Simulation summary

[rev-vdW-DF2] hydroxylated (101) face of α-cristobalite SiO₂ with 4.9 OH nm⁻² present as single silanols, band of the bend of OH bonded to Si (mixed with the Si-O stretch of OH bonded to Si; motion of the slab's own bonds; 2 modes per cell) at the reacting site before the step Ru(chd)(CO)3 → Ru(chd)(CO)2* + CO (chd = 1,3-cyclohexadiene), lateral cell size 1.6 nm² (remark: such values missed their lab check in r2SCAN+rVV10): intensity-weighted band center in the harmonic approximation = 975 cm⁻¹